First-principles data

Q: What does DFT (PBEsol) give for Ti<sub>2</sub>RhPtGa<sub>2</sub> (#187) (+0.8% biaxial strain in the (0001) plane)?
A: The volume is 14.7 Å³ per atom.

Task: estimate the r2SCAN meta-GGA result for Sc<sub>5</sub>YO<sub>9</sub> (#156).
Answer: density 4.438 g/cm³, mean distance to the nearest neighbour 2.129 Å, lattice constant a 3.421 Å, lattice constant c 16.90 Å and mean distance from the Sc site to its first shell of neighbours 2.198 Å

Task: estimate the DFT (PBEsol) result for Co<sub>5</sub>Ge (#38) (remark: doubtful: it relaxed to a cell whose proportions differ from the given one's by over 8%).
Answer: net moment 1.10 μB per atom

Task: estimate the DFT (PBEsol) result for Be<sub>2</sub>Hg<sub>5</sub>Te<sub>7</sub> (#160).
Answer: calculated band gap 0.00 eV